Compound & Symmetry & System & Theory & Remark & Result \\
\hline
RuSe$_2$ (ruthenium diselenide) & Pa-3 & (001) slab, film thickness 12.0 Å & DFT-r2SCAN & - & ionization potential 5.16 eV \\
HfTiSSe$_3$ & C2/m & - & r2SCAN+D3(BJ) & - & formation energy from the elements -1.48 eV atom⁻¹ \\
Ru$_2$CoAl$_2$ & I4/mmm & - & PET-OMat-S (machine-learned potential) & without LO-TO splitting & maximum zone-center phonon frequency (no LO-TO splitting) 377 cm-1 \\
scheelite-type lithium scandium tetrafluoride (001) & - & film thickness 12.5 Å & r2SCAN+rVV10 & - & calculated E$_g$ 6.75 eV \\
Ru$_3$Te$_8$ & R-3 & Ru$_\text{Te}^{0}$ center (3-fold site), in the ruthenium-rich limit, using a cell of 33 atoms & DFT-HSE06 & doubtful: it includes the strain energy of another functional's geometry & energy of formation 2.99 eV \\
Hf$_4$CuP & P4/mcc & Zn$_\text{Cu}$ center, substituted fraction x = 1/4 & DFT-PBEsol & - & density of states within about 0.4 eV of the Fermi energy 0.802 states/eV per atom \\
MgZrPdAg & F-43m & - & DFT-PBEsol & - & single-crystal elastic constant C44 45.99 GPa; Poisson's ratio from the Hill-averaged bulk and shear moduli 0.368; aggregate compressional wave velocity V$_P$ 4.612 km s⁻¹; S-wave velocity of the polycrystalline material 2.106 km s⁻¹; θ$_D$ from the mean sound velocity 271.0 K \\
In$_3$Ga$_3$P$_2$As$_4$ & Pm & - & DFT-r2SCAN & - & average electron effective mass 0.05 m_0 \\
Hf$_2$ZrAgN & P4/mmm & - & r2SCAN+SOC & - & density of states within about 0.4 eV of the Fermi energy 0.495 states/eV per atom \\
ordered Zr$_{0.5}$Ti$_{0.5}$Pd (110) & P4/mmm & film thickness 6.5 Å & DFT-PBEsol & - & work function 3.93 eV \\
Te$_2$As$_2$Se & R-3m & - & LAK & - & average electron effective mass 0.11 m_0 \\
CoNi$_2$Se$_4$ (010) & C2/m & film thickness 5.4 Å & DFT-HSE06 & - & density of states within about 0.2 eV of the Fermi energy 0.127 states/eV per atom \\